{"formula": "the Σ67 (337)[1-10] symmetric tilt grain boundary in fcc Rh", "xc": "r²SCAN", "remark": "this method missed its lab check; a lower structure may exist", "grain boundary energy [J m-2]": 1.164, "interface excess volume per area [angstrom]": 0.20}